Computed values

orthorhombic Tl2Sc3Mg3 (space group Amm2)
functional: LDA
mass density: 6.035 g/cm3
average nearest-neighbor distance: 3.045 angstrom
lattice parameter a: 4.945 angstrom
b-axis lattice constant: 6.382 angstrom
unit-cell parameter c: 10.75 angstrom
mean distance d_avg of the 12 nearest atoms from the Sc site: 3.106 angstrom

trigonal Sr3O2Te (space group P-3m1)
functional: PBEsol
mass density: 5.274 g/cm3
average nearest-neighbor distance: 2.743 angstrom
lattice parameter a: 3.923 angstrom
unit-cell parameter c: 9.982 angstrom
mean distance d_avg of the 6 nearest atoms from the Te site: 3.151 angstrom

RhCoIr2 (space group C2/m)
functional: PBEsol
remark: not the ground state
mass density: 17.26 g/cm3
average nearest-neighbor distance: 2.612 angstrom
lattice parameter a: 8.732 angstrom
b-axis lattice constant: 2.666 angstrom
unit-cell parameter c: 4.593 angstrom
β (conventional cell): 100.6 °

tetragonal Hf2ZnSrO6 (space group P4/mmm)
functional: LDA
mass density: 7.757 g/cm3
average nearest-neighbor distance: 2.169 angstrom
lattice parameter a: 4.019 angstrom
unit-cell parameter c: 8.030 angstrom
mean distance d_avg of the 12 nearest atoms from the Zn site: 2.842 angstrom

fcc Zr
functional: PBE
mass density: 6.519 g/cm3
average nearest-neighbor distance: 3.203 angstrom
lattice parameter a: 4.530 angstrom
min. NN distance for Zr: 3.203 angstrom
observed: Zr (hexagonal, P63/mmc): density = 6.49 g/cm³

orthorhombic VGeO4 (space group Cmmm)
functional: PBE
mass density: 5.224 g/cm3
average nearest-neighbor distance: 1.916 angstrom
lattice parameter a: 6.409 angstrom
b-axis lattice constant: 6.446 angstrom
unit-cell parameter c: 2.886 angstrom
mean distance d_avg of the 6 nearest atoms from the V site: 1.939 angstrom

trigonal Ga2PI (space group P3m1)
functional: rev-vdW-DF2
mass density: 3.997 g/cm3
average nearest-neighbor distance: 2.646 angstrom
lattice parameter a: 3.933 angstrom
unit-cell parameter c: 36.88 angstrom
mean distance d_avg of the 3 nearest atoms from the I site: 2.947 angstrom

orthorhombic AlGaIn2As4 (space group Fmm2)
functional: PBE
mass density: 4.918 g/cm3
average nearest-neighbor distance: 2.532 angstrom
lattice parameter a: 8.427 angstrom
b-axis lattice constant: 16.87 angstrom
unit-cell parameter c: 11.89 angstrom
mean distance d_avg of the 4 nearest atoms from the As site: 2.582 angstrom

rhombohedral AlScGaInSe6 (space group R3)
functional: PBEsol
mass density: 5.365 g/cm3
average nearest-neighbor distance: 2.571 angstrom
lattice parameter a: 6.630 angstrom
unit-cell parameter c: 17.81 angstrom
mean distance d_avg of the 4 nearest atoms from the Se site: 2.651 angstrom

trigonal WTa2C3 (space group P-3m1)
functional: PBEsol
mass density: 15.02 g/cm3
average nearest-neighbor distance: 2.200 angstrom
lattice parameter a: 3.119 angstrom
unit-cell parameter c: 7.635 angstrom
mean distance d_avg of the 6 nearest atoms from the W site: 2.185 angstrom

trigonal Mg2SbCl (space group P3m1)
functional: PBEsol
mass density: 3.175 g/cm3
average nearest-neighbor distance: 2.615 angstrom
lattice parameter a: 4.337 angstrom
unit-cell parameter c: 6.609 angstrom
mean first-shell distance at the Mg site: 2.826 angstrom

rock-salt SiC (space group Fm-3m)
functional: PBEsol
mass density: 4.050 g/cm3
average nearest-neighbor distance: 2.018 angstrom
lattice parameter a: 4.036 angstrom
min. NN distance for Si: 2.018 angstrom
observed: SiC (2H wurtzite, P63mc): density = 3.2 g/cm³ (single crystal, X-ray density, X-ray diffraction)

monoclinic KHSO4 (space group P21/c)
functional: PBEsol
mass density: 2.271 g/cm3
average nearest-neighbor distance: 1.515 angstrom
lattice parameter a: 7.493 angstrom
b-axis lattice constant: 6.179 angstrom
unit-cell parameter c: 10.45 angstrom
β (conventional cell): 124.6 °
observed: KHSO4 (mercallite, Pbca): density = 2.3 g/cm³

tetragonal AuCs2PCl6 (space group P4/mmm)
functional: r²SCAN
mass density: 4.239 g/cm3
average nearest-neighbor distance: 2.684 angstrom
lattice parameter a: 5.018 angstrom
unit-cell parameter c: 10.99 angstrom
mean distance d_avg of the 2 nearest atoms from the Cl site: 2.589 angstrom

orthorhombic Sn2BiKO6 (space group Pmm2)
functional: PBE
mass density: 6.826 g/cm3
average nearest-neighbor distance: 2.167 angstrom
lattice parameter a: 4.118 angstrom
b-axis lattice constant: 8.286 angstrom
unit-cell parameter c: 4.145 angstrom
mean distance d_avg of the 6 nearest atoms from the Sn site: 2.086 angstrom

trigonal Ta2SnCGe2 (space group P3m1)
functional: rev-vdW-DF2
mass density: 9.249 g/cm3
average nearest-neighbor distance: 2.366 angstrom
lattice parameter a: 3.143 angstrom
unit-cell parameter c: 13.39 angstrom
mean first-shell distance at the Ta site: 2.427 angstrom